Computed values

Al2IrNb (space group No. 123) | r2SCAN | formation energy: -0.72 eV/atom
KLaNaNbO5 (space group No. 129) | r2SCAN | field gradient Vzz (Nb): 9.68 ×10²¹ V/m² | field gradient's asymmetry (Nb): 0.00 | quadrupole coupling size (Nb): 74.9 MHz | highest NQR line (Nb): 12.5 MHz
CaCl6RbSc (space group No. 163) | r²SCAN+rVV10 | elastic constant (C11): 36.6 GPa | elastic constant (C12): 21.2 GPa | elastic constant (C13): 12.9 GPa | elastic constant (C33): 12.8 GPa | elastic constant (C44): 9.1 GPa | elastic constant (C15): 4.6 GPa
VSeI (space group I-4m2) | r²SCAN+rVV10 | electron mass (in the ab plane): 16 m_e